Calculated properties

At the harmonic transition-state theory on RPBE//rev-vdW-DF2 level, the dissociation of MoO₂(NH₃)* into MoO₂* and NH₃* on Mo/N-terminated β-Mo₂N(001) (remark: the program warned about an electronic state) shows a log10 of the reverse reaction rate per site in s⁻¹ at unit coverages and 300 °C of 7.3.